Simulation summary

compound  space group  case  theory  DOS within ~0.4 eV of EF [states/eV per atom]
Ti₂Ir₂Au  P4/mbm, #127  neutral Au-on-Ir antisite defect (AuIr), 30-atom supercell  r2SCAN  0.561
Mo₃C₂Si  P6₃/mmc, #194  -  optPBE-vdW  0.690
Ti12AgZn3  P4/mmm  neutral Ti vacancy (site 4 of 5), 32-atom cell  PBEsol  1.355
CaNiSi₂  C2/c, #15  As incorporated on the Si sublattice (AsSi) (4-fold site), substituted fraction x = 1/16  LDA  0.411